At the SG4 level, Ag2ZnSiS2Te2 (space group Cm) (remark: doubtful: it includes the strain energy of another functional's geometry) shows an E_form of -0.21 eV atom⁻¹.
According to MACE-MPA-0 (machine-learned potential), ordered Sn0.25Si0.75Se2 (space group C2) has an E_form of -0.40 eV atom⁻¹.
According to DFT (PBEsol), MgPbSSe (space group R3m) has an E_form of -0.91 eV atom⁻¹.
At the HSE06 hybrid DFT level, Mg5BeSSe5 (space group R3) shows an E_form of -1.34 eV atom⁻¹.
According to WC, CuAlSnSe4 (space group Imma) has an E_form of -0.51 eV atom⁻¹.
According to r2SCAN+rVV10, CuSnO3 (space group R-3) (remark: doubtful: it includes the strain energy of another functional's geometry) has an E_form of -1.38 eV atom⁻¹.
At the r2SCAN meta-GGA level, LuTiNO2 (space group Imma) shows an E_form of -2.87 eV atom⁻¹.
At the DFT (PBEsol) level, HgZnSeTe (space group Pmn2_1) shows an E_form of -0.34 eV atom⁻¹.